Simulation summary

r2SCAN gives a (010)-oriented K₂HSBr surface (No. 11) (9.6 Å thick film) an E_vac − E_CBM of 1.31 eV.

r2SCAN predicts that a (100)-oriented FeSbSe surface (No. 14) (11.3 Å thick film) has an E_vac − E_CBM of 4.68 eV.

r2SCAN predicts that a (010)-oriented Sc₆Se₂S₃ surface (No. 12) (5.5 Å thick film) has an E_surf of 1.08 J m⁻².

HSE06 gives the Nb-W compound NbW₃ (No. 131) an electronic density of states near the Fermi level (within about 0.4 eV) of 0.527 states/eV per atom.

PBEsol predicts that the (11-20) surface plane of Pt₂AgB (platinum silver boride) (No. 160) (7.6 Å thick film) has an E_surf of 1.54 J m⁻².

N12-SX predicts that a (110)-oriented ordered Ge₀.₄Si₀.₆ surface (No. 15) (H-capped slab of thickness 9.4 Å) has an E_vac − E_CBM of 2.97 eV.

PBEsol gives a neutral Cd vacancy (site 1 of 3) in CsLiCd3O4 (Cm) (27-atom cell, from the pure elements) a defect formation energy of 4.53 eV.

MS-PBEl predicts that the point defect N_O (site 2 of 2) in Cs₄O₅At (No. 79) (1 of 15 replaced) has an electronic density of states near the Fermi level (within about 0.4 eV) of 0.217 states/eV per atom.

r2SCAN predicts that a (110)-oriented ordered In₀.₅Al₀.₅As₀.₅Sb₀.₅ surface (No. 31) (3.7 Å thick film) has a theoretical bandgap of 1.92 eV.

BEEF-vdW predicts that the point defect Co_Al⁰ (next to 3 Al, 12 Co and 1 Ti) in Ti-Nb-Co-Al compound TiNbCo₈Al₂ (No. 156) (periodic cell with 36 atoms) (remark: doubtful) has an electronic density of states near the Fermi level (within about 0.4 eV) of 1.271 states/eV per atom, a spin polarization near the Fermi level of -35.44 %, a net magnetic moment of the simulation cell (spin only) of 23.9 μB and a maximum spin magnetic moment on a single atom of 1.491 μB.

BEEF-vdW predicts that the point defect Pt_Si in diiron silicide (Fe₂Si) (No. 164) (1 of 12 replaced) (remark: doubtful: it includes the strain energy of another functional's geometry) has an energy of substitution of 2.05 eV.

r2SCAN predicts that the point defect Cu_Hg in CdHgOSe (No. 29) (1 of 8 replaced) has an electronic density of states near the Fermi level (within about 0.4 eV) of 0.180 states/eV per atom, a spin polarization near the Fermi level of -20.92 %, a net magnetic moment of the simulation cell (spin only) of 1.029 μB and a maximum spin magnetic moment on a single atom of 0.397 μB.

rev-vdW-DF2 predicts that the (100) surface plane of La-Pt-Ga-Al compound LaPtGa₂Al (No. 44) (4.3 Å thick film) (remark: doubtful: it includes the strain energy of another functional's geometry) has an E_surf of 1.39 J m⁻².

LDA predicts that Sb₄P₃Se (No. 6) has an electronic density of states near the Fermi level (within about 0.4 eV) of 0.375 states/eV per atom.

optB88-vdW gives a neutral Ca vacancy in CaGaI3 (C2/m) (30-atom cell, from the pure elements) (remark: doubtful: it includes the strain energy of another functional's geometry) a defect formation energy of 5.25 eV.

N12 predicts that In₆NP₅ (No. 25) has a theoretical energy gap between occupied and unoccupied states of 0.000 eV.

PBEsol+DMFT gives Mn2Rh3Sb (P-3m1) a max. long-lived d moment (PM state) of 3.960 μB and a max. instantaneous d moment of 4.055 μB.

PBEsol predicts that a (010)-oriented Lu₂S₂Te surface (No. 71) (10.4 Å thick film) has an E_vac − E_CBM of 3.72 eV.

r2SCAN predicts that the (010) surface plane of Ca-Zn-Ga compound Ca₆Zn₅Ga (No. 65) (22.9 Å thick film) has an electronic density of states near the Fermi level (within about 0.2 eV) of 0.630 states/eV per atom.

HSE06 gives the point defect V_Ti⁰ (site 2 of 2) in Ti₂SnPtS₈ (titanium tin platinum sulfide) (No. 156) (relative to the pure elements, supercell of 36 atoms) (remark: doubtful: it includes the strain energy of another functional's geometry) a defect formation energy of 5.79 eV.

PET-OMat-S (machine-learned potential) gives a (001)-oriented NaCl-type yttrium monoantimonide surface (9.2 Å thick film) an E_surf of 0.53 J m⁻².

rMS-RPBEl gives the (110) surface of La5RuSe4 (I4/m) (13.4 Å film) (remark: doubtful: it includes the strain energy of another functional's geometry) an E_surf of 0.47 J m⁻².

r2SCAN predicts that In4Bi2SeS (F222) has an electronic density of states near the Fermi level (within about 0.4 eV) of 0.294 states/eV per atom and a mixing energy relative to In₂BiSe and In₂BiS in the I41/amd structure of 1.784 meV atom⁻¹.

BEEF-vdW gives the point defect Cd_Te⁰ (site 6 of 6) in ordered Cd₀.₅Hg₀.₅Te (No. 156) (periodic cell with 36 atoms) a theoretical energy gap between occupied and unoccupied states of 0.000 eV.

r2SCAN predicts that InGaS2 (P21/m) has an electron effective mass m* of 0.40 m_0.

r2SCAN+rVV10 predicts that the point defect Zn_Pb in alpha-plumbic oxide (No. 60) (1 of 8 replaced) has a net magnetic moment of the simulation cell (spin only) of 2.031 μB and a maximum spin magnetic moment on a single atom of 0.545 μB.

GAM predicts that the (110) surface of Pt5Pd (P4/mmm) (7.8 Å film) (remark: doubtful: it includes the strain energy of another functional's geometry) has an E_surf of 1.57 J m⁻².

HISS predicts that the (10-10) surface of SrAgCu2Sb2 (P-3m1) (3.8 Å film) (remark: doubtful: it includes the strain energy of another functional's geometry) has an E_surf of 0.76 J m⁻².

HSE12 gives a (110)-oriented Ba₂PoMnO₆ surface (No. 225) (11.6 Å thick film) (remark: not the ground state) a theoretical bandgap of 1.94 eV.

r2SCAN gives the point defect S_Br (2-fold site) in InCdBr₃ (indium cadmium bromide) (No. 62) (1 of 24 replaced) an energy of substitution of 1.38 eV.

r2SCAN gives the point defect V_Cu⁰ (7-fold site) in CaCu₆Sb₄ (calcium copper antimonide) (No. 143) (relative to the pure elements, supercell of 33 atoms) a defect formation energy of -0.16 eV.

MGGAC predicts that the (101) surface plane of Mg-Sc-Rh compound Mg₄Sc₅Rh (No. 123) (9.6 Å thick film) (remark: doubtful) has an electronic density of states near the Fermi level (within about 0.2 eV) of 1.033 states/eV per atom.